GGA-PBE run on HfO8PbSiZr (space group I-4m2, no. 119) (remark: doubtful: it includes the strain energy of another functional's geometry) finished: E_mix (ref. Zr2PbSiO8 and Hf2PbSiO8, both I-4m2) = -2.711 meV atom⁻¹